Simulation summary

We ran r²SCAN on W at the Mo(110)/Ru(0001) coincidence interface (areal solute density 1/1.05 nm⁻², commensurate 15:16 surface cells, θ = 24.7°, ε(Ru) = 3%, 0.9%) (remark: not checked against measurements; an idealized interface, with no sites tried inside the Ru) and found that its surface segregation energy of the solute at the Ru fracture surface relative to a substitutional site in bulk Mo (negative = favorable) is 1.48 eV.
When tungsten segregated at the Mo(001)∥TiN(001) coincidence interface (0.79 nm² of interface per solute atom, surface cell ratio 8:9, relative rotation 45°, residual TiN strain -0.7% / -0.7%) is calculated with r²SCAN (remark: not checked against measurements; an idealized interface, with no sites tried inside the TiN), the solute free-surface segregation energy, TiN fracture surface vs bulk Mo substitutional site (negative if favourable) is 5.07 eV.
When P-doped Σ19 (116)[11̄0] symmetric tilt grain boundary in bcc Mo (area per solute atom of 0.61 nm²) is calculated with r²SCAN (remark: not checked against measurements), the ΔE_seg,FS from substitutional bulk Mo, solute in as-cleaved position, negative if bound is -3.10 eV.
We ran r²SCAN on ruthenium at the coincidence-lattice interface of molybdenum (110) with the (0001) face of β-phase Si₃N₄ (1.05 nm² of interface per solute atom, surface cell ratio 15:2, relative rotation 19.5°, residual Si₃N₄ strain 3.6% / 1.5%) (remark: not checked against measurements; an idealized interface, with no sites tried inside the Si3N4; the fracture surfaces are metastable; includes a transfer of charge that parted faces wouldn't have) and found that its solute free-surface segregation energy, Si₃N₄ fracture surface vs bulk Mo substitutional site (negative if favourable) is 0.01 eV.